DFT results

Formula; System; Functional; Remark; Result
Bi at an Ta site in a-Ta50C25N25; site-averaged; RPBE on r2SCAN geometries; "not checked against measurements; a learned potential made the glass"; substitution energy (against bulk Bi and bulk Ta) 4.49 eV
bare Au(111); "Ti atom (in Cl3Ti; bonded to 3 Cl, and to 3 Au of the surface) of the adsorbed product of the step TiCl4 → TiCl3* + Cl*, coverage 0.86 per nm²"; r2SCAN on r2SCAN+rVV10 geometries; "the real surface's full reconstruction is left out; the product may have lower forms"; "Bader charge of Ti (ground state) 1.87 e; Bader charge of Ti (with the core hole, counting its charge) 1.49 e; adsorbate's gain of Bader electrons with the core hole (which overstates the charge transfer) 1.21"
HF-modified H-Si(111) (originally one H on each top Si, 5.2 HF/nm² added); recoil ejection of F from the surface, outermost F coordinated to 1 Si of the surface, one run after a 8.741 eV kick straight out along the normal, lateral cell area 1.15 nm², 0 K; r2SCAN molecular dynamics; -; gain in potential energy (at 71.68 fs) 6.49 eV
3.12 cat.% Sr-doped tetragonal Hf0.5Zr0.5O2 (P42/nmc) with 1.56% compensating plus 1.56% uncompensated vacancies on the O sites; fully relaxed, single Zr16Hf15SrO62 SQS; DFT-LDA; "the same calculation in r2SCAN+rVV10 missed its lab check; the tetragonal cell is distorted, and is tetragonal only on average; linear only in small fields"; "mean static permittivity (at fixed strain) 32.9; lowest principal static permittivity (at fixed strain) 25.9; middle principal static permittivity (at fixed strain) 32.1; highest principal static permittivity (at fixed strain) 40.7"